Within r2SCAN on HSE06 geometries, the (Mg_Si + Be_Si) complex in 4H-CSi (4H polytype, charge -1, spin 1/2, on the hexagonal site of Si and the hexagonal site of Si, about C1 symmetry, nucleus: C with 3 Si at 1.86 to 1.91 Å, 5.5 Å from the atom with the most spin) (remark: may be spin-contaminated) is found to have an integrated spin magnetization in the atom's Voronoi volume of -0.163 electrons.

The (W_Hf + Lu_Hf) complex in monoclinic HfO2 (P2_1/c, #14) (charge -1, spin 1, about C1 symmetry, nucleus: Hf with 7 O at 2.04 to 2.24 Å, 3.41 Å from the atom with the most spin) was studied in r2SCAN on HSE06 geometries, where its integrated spin magnetization in the atom's Voronoi volume equals 0.008 electrons.

Within r2SCAN on HSE06 geometries, the (Si_Hf + F_O) complex in HfO4Zr (Pc, #7) (polar orthorhombic phase, Hf and Zr in alternate (001) planes, charge 0, spin 1/2, on the O site with 2 Hf and 1 Zr at a mean 2.11 Å, about C1 symmetry, nucleus: F with 1 Hf at 2.07 Å and 1 Zr at 2.19 Å, part of the defect, 2.64 Å from the atom with the most spin) (remark: this charge is never the stable one) is found to have an integrated spin magnetization in the atom's Voronoi volume of 0.038 electrons.